Q: What does r2SCAN+rVV10 give for Al in place of Zn at the 180° domain wall on (21-30) in wurtzite ZnO (an IDB* with a kink every 2½ cells, whose step moves those kinks, charge +1, one defect per 89 Å² of wall) (remark: not checked against measurements; uncorrected for its images' field, which can attract the wall)?
A: The barrier to the wall stepping through the defect in the more favourable direction is 0.650 eV, the harder-direction activation barrier for a domain-wall step across the defect is 0.652 eV, the overall migration barrier of the domain wall past the defect in the easier direction is 0.662 eV and the maximum cumulative energy rise as the domain wall passes the defect, harder direction is 0.733 eV.